Compound  Space group  Case  Functional  Remark  Result
AuAl2  Fm-3m  neutral V_Al defect, chemical potentials bounded by the elemental phases or spontaneous vacancy formation, competing compounds not considered  PBEsol on r²SCAN geometries  not checked against measurements  energy of formation at Au-rich chemical potentials 1.24 eV; energy of formation at Al-rich chemical potentials 1.92 eV
N_O defect near the interface between amorphous Al2O3 and the amorphous InGa3Zn2O8 beneath it  -  6.3 Å into the amorphous InGa3Zn2O8 from interface 1, at a site bonded to 1 Ga + 2 In + 1 Zn, Fermi level at the VBM of amorphous InGa3Zn2O8, against N2 molecules and O2 molecules  HISS  one site in one model; includes a wider rearrangement of the stack; a lower state of another sort isn't counted; not converged with the cell's size; an unsure charge correction; not checked against measurements  formation energy for a defect charge of +4 -7.10 eV
RuH(PF3)2 on Si-precovered (12.3 Si/nm²) Ru/Si-terminated CsCl-type RuSi(110)  -  in-plane cell area 0.97 nm²  RPBE//rev-vdW-DF2  the same calculation in rev-vdW-DF2 missed its lab check on clean surfaces; the surface itself rearranges  formation energy referenced to solid Ru and gas-phase HF, PH3 and H2 -3.58 eV; adsorption energy penalty vs. the clean surface (positive = weaker binding) -0.40 eV
C2H5 on Ru(0001) with 1.3 cod nm⁻² preadsorbed  -  1.59 nm² cell, cod: 1,5-cyclooctadiene  rev-vdW-DF2  this method missed its lab check on clean surfaces  formation energy relative to CH4(g) and H2(g) 0.95 eV
adsorbed CHC on the Al-terminated ZrAl3(110) slab in the D0₂₃ structure  -  -  rev-vdW-DF2  this method missed its lab check  formation energy relative to CH4(g) and H2(g) 3.06 eV
CH2N adsorbed on Sc/Si-terminated ScSi(010) (axes c < a < b)  -  -  rev-vdW-DF2  this method missed its lab check  ΔEf (vs. CH4(g), NH3(g), H2(g)) 0.86 eV
Zr on Si's site near the interface of Hf0.5Zr0.5O2/SiO2 on Si(001)  -  0.4 Å into the amorphous SiO2 from interface 3, the second interface of SiO2 with Hf0.5Zr0.5O2, at a site bonded to 4 O, Fermi level at the VBM of Si, against hcp Zr and Si  HISS  one site in one model; a hybrid's energy for a metal is a doubtful reference; not checked against measurements  formation energy for a defect charge of 0 -1.16 eV
H interstitial close to the Si(001)/SiO2 interface  -  0.5 Å within the Si at interface 1, 2 Si bonding partners in the +1 state and 1 Si in the -1 state, EF = VBM(Si), H2 molecule as reference  DFT (r2SCAN)  one site in one model; not checked against measurements  formation energy for a defect charge of 0 1.27 eV
SiH3SiHSiH3 adsorbed on Si-terminated HfSi(210) (axes b < c < a)  -  -  rev-vdW-DF2  this method missed its lab check  formation energy relative to SiH4(g) and H2(g) -2.21 eV
amorphous indium zinc oxide (In:Zn = 1:3 in atomic ratio) with interstitial oxygen  -  site where the defect resides as a peroxide in charge state 0, first O coordinated by Zn (1.98, 2.04, 2.42 Å), second O by Zn (1.98, 2.04 Å), Fermi level at the conduction band minimum, relative to ½O2  hybrid DFT (HSE06)  a learned potential made the glass; not checked against measurements, and a related check on crystals missed; one site in one model; includes a lasting rearrangement of the glass  energy of formation for charge state -2 -0.41 eV
O vacancy in the near-interface region of amorphous HfO2 on a single WSe2 layer  -  3-coordinate site (bonded to Hf) in a-HfO2, 2.0 Å away from interface 1, electron chemical potential at the single-layer WSe2 VBM, O2 molecules as reservoir  r²SCAN+rVV10  one site in one model; not checked against measurements  formation energy for a defect charge of +1 5.47 eV; formation energy for a defect charge of 0 6.86 eV
atomic C on mixed-terminated (Ni/Si) NiSi(111) precovered with 8.6 CO species per nm²  -  in-plane cell area 1.16 nm²  optB88-vdW//rev-vdW-DF2  the same calculation in rev-vdW-DF2 missed its lab check on clean surfaces; the surface itself rearranges  formation energy relative to CH4(g) and H2(g) 2.03 eV; adsorption energy penalty vs. the clean surface (positive = weaker binding) 0.07 eV
amorphous gallium zinc oxide (Ga:Zn = 1:2 in atomic ratio) with interstitial oxygen  -  site stable as a peroxide at charge 0, O coordinated by Ga (1.94 Å) and Ga (1.94 Å), its partner O by Zn (2.05 Å) and Zn (2.06 Å), with EF at the CBM and the chemical potential taken from ½O2  DD-PBE0  a learned potential made the glass; not checked against measurements, and a related check on crystals missed; one site in one model; a lower form exists; includes a lasting rearrangement of the glass  energy of formation for charge state -2 -3.05 eV
Ga-on-Si substitution near the SiO2/polar GaN interfaces  -  5.7 Å into the amorphous SiO2 from interface 2, the N face, (000-1), of GaN against SiO2, at a site bonded to 4 O, Fermi level at the VBM of GaN, against α-Ga and Si  hybrid DFT (HSE06)  one site in one model; a hybrid's energy for a metal is a doubtful reference; not checked against measurements  formation energy for a defect charge of 0 5.78 eV; formation energy for a defect charge of -1 6.36 eV
HCOO* on CO-precovered Rh(211), 9.4 CO nm⁻²  -  in-plane cell area 1.07 nm²  r²SCAN+rVV10//rev-vdW-DF2  the same calculation in rev-vdW-DF2 missed its lab check on clean surfaces; the slab's lower magnetic state isn't used  ΔEf (vs. H2O(g), CH4(g), H2(g)) 1.70 eV; adsorption energy penalty vs. the clean surface (positive = weaker binding) 0.93 eV
amorphous InGaZnO4 (quenching rate = 270 K/ps) with one O atom replaced by Cl  -  original O coordination: 1 Ga at 1.84 Å, 2 Zn at 2.05 and 2.18 Å, 1 In at 2.14 Å, electron chemical potential at the CBM, referred to half a molecule each of Cl2 and O2  DFT (r2SCAN)  a learned potential made the glass; not checked against measurements; one site in one model; includes a lasting rearrangement of the glass  energy of formation for charge state +1 1.81 eV
Ni2Si  Pnma  neutral V_Ni defect  PBEsol on r²SCAN geometries  not checked against measurements  formation energy referenced to bulk Ni 1.26 eV
HCO adsorbed on Mo(321) precovered with 1.2 PhEt per nm²  -  1.67 nm² cell, PhEt: ethylbenzene  optB88-vdW//rev-vdW-DF2  the same calculation in rev-vdW-DF2 missed its lab check on clean surfaces  ΔEf (vs. CH4(g), H2O(g), H2(g)) 0.15 eV
Zn_Hf defect near the interface between amorphous HfO2 and the amorphous InGaZn4O7 beneath it  -  depth 5.9 Å in a-HfO2 from interface 1, CN(O) = 6, EF at the a-InGaZn4O7 VBM, chemical potentials from hcp Zn and hcp Hf  DFT (r2SCAN)  one site in one model; not checked against measurements  formation energy for a defect charge of -1 10.55 eV; formation energy for a defect charge of -2 11.16 eV
CHC(C)CHCHC on Al-terminated Ni2Al3(10-11)  -  -  optB88-vdW//rev-vdW-DF2  the same calculation in rev-vdW-DF2 missed its lab check  formation energy relative to CH4(g) and H2(g) 6.93 eV
a Si vacancy near the interface of pseudomorphic Si on Si0.75Ge0.25(001)  -  2.0 Å into the Si from interface 1, at a site bonded to 4 Si, Fermi level at the VBM of Si0.75Ge0.25, against Si  DFT (r2SCAN)  one site in one model; a nearby site is lower; a lower state of another sort isn't counted; not checked against measurements  formation energy for a defect charge of +2 4.38 eV; formation energy for a defect charge of +1 4.11 eV; formation energy for a defect charge of 0 3.95 eV; formation energy for a defect charge of -1 4.27 eV
CH3CHCH on Si/Ti-terminated Ti5Si3(0001)  -  -  rev-vdW-DF2  this method missed its lab check; the program warned about an electronic state; some starts fell apart, so it may be short-lived  formation energy relative to CH4(g) and H2(g) 1.14 eV
H_i near the HfO2/GaN(0001) interface  -  0.1 Å into the GaN from interface 2, the N face, (000-1), of GaN against HfO2, bonded to 1 N at charge +1, bonded to 3 Hf at charge -1, Fermi level at the VBM of GaN, against H2 molecules  HISS  one site in one model; not checked against measurements  formation energy for a defect charge of +1 -3.21 eV
Ru(CH3C(O)CHC(CH2)O)(acac)(CO)2 adsorbed on Al/Ru-terminated RuAl(110)  -  acac: acetylacetonate  optB88-vdW//rev-vdW-DF2  the same calculation in rev-vdW-DF2 missed its lab check  formation energy referenced to solid Ru and gas-phase CH4, H2O and H2 10.33 eV